Crystal & Case & Theory & Remark & Result \\
\hline
O interstitial near the amorphous Al$_2$O$_3$/amorphous InGaZn$_4$O$_7$ interface & z = 0.3 Å into a-Al$_2$O$_3$ (z = 0 at interface 2), nearest bonded atoms 3 Al at q = 0 and 3 Al at q = -2 & DFT-r2SCAN & one site in one model; a metastable level in HSE06; the defect moves or rebonds away from this site; not converged with the cell's size; the same calculation in HSE06 missed its lab check & (0/-1) charge transition level above the a-InGaZn$_4$O$_7$ VBM 0.74 eV; (-1/-2) charge transition level above the a-InGaZn$_4$O$_7$ VBM 0.61 eV \\
oxygen vacancy with incorporated sulfur near the interface between amorphous HfO$_2$ and the amorphous InGaZn$_4$O$_7$ beneath it & 0.6 Å deep in a-InGaZn$_4$O$_7$, measured from interface 1 & TASK & one site in one model; the glass itself may hold the carrier; the passivant doesn't stay bonded at the defect; includes a wider rearrangement of the stack; an unsure charge correction; the same calculation in HSE06 missed its lab check & (+6/+4) charge transition level above the a-InGaZn$_4$O$_7$ VBM 0.98 eV \\